Simulation summary

HSE06 hybrid DFT gives Na3Cr4F12 [No. 148] a calculated band gap of 2.63 eV.

HSE06 hybrid DFT predicts that ordered inverse spinel Mg2MnO4 has a calculated band gap of 3.97 eV.

HSE06 hybrid DFT predicts that RbFeTe2 [No. 15] has a calculated band gap of 1.37 eV.

HSE06 hybrid DFT predicts that CuAu-I ordered In0.5Ga0.5As has a calculated band gap of 0.71 eV. Experimentally, In0.5Ga0.5As (alloy) has a band gap of 0.8 eV (polycrystal, 100 K, direct, n = 5e16 to 2.5e18 cm-3, photoconductivity).

HSE06 hybrid DFT gives ordered CsSr0.5Ca0.5Cl3 [No. 225] a calculated band gap of 6.61 eV.

HSE06 hybrid DFT gives Ce4PSe3 [No. 65] a calculated band gap of 0.00 eV.

r2SCAN+rVV10 gives K2NbBr6 [P21/c] a calculated band gap of 0.34 eV.

HSE06 hybrid DFT gives NiRh2Pt [No. 99] a calculated band gap of 0.00 eV.

HSE06 hybrid DFT predicts that C20H16Cl2O4S2 [No. 2] has a calculated band gap of 4.14 eV.

r2SCAN meta-GGA gives Y8As3S4 [No. 12] a calculated band gap of 0.00 eV.

HSE06 hybrid DFT gives Eu3IrO7 [No. 63] a calculated band gap of 0.92 eV.

HSE06 hybrid DFT predicts that Ba2PtS3 [Immm] has a calculated band gap of 0.16 eV.